Simulation summary

At the HSE06 ΔSCF on r2SCAN+rVV10 geometries level, a surface Zr atom (bonded to 6 O, and to F of the adsorbate; 1.1 Å below the adsorbate-free surface's top heavy atom; one of 3 alike) beside intact adsorbed WF6 on bare monoclinic ZrO2(-111) (coverage 0.75 per nm²) (remark: its lab check passed, but had no case like this; its calibration, in a metal, may not carry over; at best metastable, as a reacted form is lower; less sure for a transition metal in a compound) shows a binding energy Eb of the zirconium 3d5/2 level with respect to the vacuum level of the surface without adsorbates (calibrated to one measured line) of 187.01 eV.